Q: What does r2SCAN meta-GGA give for ScTiCo2 in P4/mmm?
A: The Sc–Co nearest-neighbor distance is 2.65 angstrom and the Ti–Co nearest-neighbor distance is 2.65 angstrom.

Task: estimate the r²SCAN+U result for LuCoO3 perovskite in Pnma.
Answer: average Bader volume per Lu atom 11.0 Å3, average Bader volume per Co atom 7.1 Å3 and average Bader volume per O atom 10.5 Å3